DFT results

Q: What does r2SCAN+rVV10//rev-vdW-DF2 give for the reaction Ru(dmbd)(CO)3* + O* → Ru(CO)3* + CH3C(CH2)C(CH2)(CH3)O* on Ru(0001) precovered with 5.0 O per nm² (1.59 nm² cell, dmbd: 2,3-dimethylbutadiene) (remark: the same calculation in rev-vdW-DF2 missed its lab check on clean surfaces' barriers; only an estimate, as no saddle converged; the clean surface's cell may differ in width; the clean surface's value is doubtful)?
A: The coverage-induced shift of the transition-state energy from its clean-surface value, both relative to the gas phase is 2.74 eV.

Task: estimate the RPBE//rev-vdW-DF2 result for the bond-breaking step MoI2* → MoI* + I* on nitrogen-precovered molybdenum (110), 10.7 N nm⁻² (1.12 nm² cell) (remark: the layer has a lower arrangement that the search missed; the barrier may be too high, as the path starts above the reactants' lowest state; the layer rearranges into a higher form than its reference, and a lower one may exist).
Answer: coverage-induced shift of the transition-state energy from its clean-surface value, both relative to the gas phase 2.23 eV

Q: What does optB88-vdW//rev-vdW-DF2 give for the reaction Rh(cod)(Cp)* → Rh(cod)* + (Cp)* on Rh(111) precovered with 3.8 NH per nm² (1.57 nm² cell, cod: 1,5-cyclooctadiene) (remark: the same calculation in rev-vdW-DF2 missed its lab check on clean surfaces' barriers; the clean surface's value is doubtful; only an estimate, as no saddle converged; it binds differently on the clean surface)?
A: The coverage-induced shift of the transition-state energy from its clean-surface value, both relative to the gas phase is 0.92 eV.